{"compound": "(110) Hf₂NbCN₂ surface", "space_group": "No. 107", "system": "11.2 Å film", "method": "HSEsol", "electronic density of states near the Fermi level (within about 0.2 eV) [states/eV per atom]": 0.239}
{"compound": "Co₂Si₃", "system": "(0001) slab, about 9 Å thick, with Al for the outermost Si", "method": "r²SCAN", "electronic density of states near the Fermi level (within about 0.2 eV) [states/eV per atom]": 0.280}
{"compound": "Li2ZnSi", "space_group": "P63/mmc", "system": "(0001) surface, 4.1 Å film", "method": "DFT-LDA", "remark": "doubtful: it includes the strain energy of another functional's geometry", "specific surface energy [J/m²]": 0.50}
{"compound": "TaNb4Si3", "space_group": "C2/c", "system": "neutral Nb vacancy, 32-atom cell, from the pure elements", "method": "r2SCAN+SOC", "remark": "doubtful: it includes the strain energy of another functional's geometry", "energy of formation [eV]": 3.38}
{"compound": "PtZn₂Al", "space_group": "No. 194", "system": "Ge-on-Al substitution (Ge(Al)), 1 in 8", "method": "AM05", "electronic density of states near the Fermi level (within about 0.4 eV) [states/eV per atom]": 0.206}
{"compound": "CrPO₅", "space_group": "No. 9", "method": "mBEEF", "calculated widest band gap in the vicinity of the Fermi level [eV]": 1.129, "calculated E_LUMO − E_HOMO [eV]": 1.129}
{"compound": "Zr₃AlC₂ MAX phase", "system": "Pd-on-Al substitution (Pd(Al)), 1 in 6", "method": "r²SCAN", "a-axis length [Å]": 3.331, "lattice constant c [Å]": 19.87, "average bond length at the dopant site (12 nearest neighbors) [Å]": 3.136, "atomic volume change ΔΩ/Ω_0 [%]": -0.479}
{"compound": "Rb₂Al₂Se₃S", "space_group": "No. 1", "method": "TASK", "m_h* (harmonic average over directions) [m0]": 1.680, "median optical excitation energy [eV]": 8.753}
{"compound": "Hf₂Si", "space_group": "No. 140", "method": "N12", "electronic density of states near the Fermi level (within about 0.4 eV) [states/eV per atom]": 0.497}
{"compound": "NiBi2F8", "system": "sheet", "method": "r²SCAN", "E_vac − E_VBM [eV]": 7.78}
{"compound": "HfTi2GeO8", "space_group": "Immm", "system": "(001) surface, 9.8 Å film", "method": "HISS", "remark": "doubtful: it includes the strain energy of another functional's geometry", "specific surface energy [J/m²]": 0.91}
{"compound": "Ga6PSb5", "space_group": "P3m1", "system": "neutral Ga vacancy (site 6 of 6), 36-atom cell, from the pure elements", "method": "AM05", "remark": "doubtful: it includes the strain energy of another functional's geometry", "energy of formation [eV]": 1.66}
{"compound": "In₂Al₄As₃Sb₃", "space_group": "No. 1", "system": "S-on-As substitution (S(As)) (next to 3 Al and 1 In), 1 in 6", "method": "HSE", "substitutional energy [eV]": 0.57}
{"compound": "ordered Zr₂Al₀.₇₅In₀.₂₅", "space_group": "No. 44", "method": "r²SCAN", "avg. distance from Al to its 11 NNs [Å]": 3.064}
{"compound": "Ba3SiO5", "space_group": "I4/mcm", "system": "Fe substituting for Si, 1 in 4", "method": "r²SCAN", "a-axis length [Å]": 7.286, "lattice constant c [Å]": 11.41, "average bond length at the dopant site (4 nearest neighbors) [Å]": 1.781, "atomic volume change ΔΩ/Ω_0 [%]": 0.841}
{"compound": "Zr₂TiS₆", "space_group": "No. 164", "system": "neutral Zr on the Ti site (Zr(Ti)), 36-atom cell, from the pure elements", "method": "r²SCAN", "remark": "doubtful: it includes the strain energy of another functional's geometry", "energy of formation [eV]": -1.04}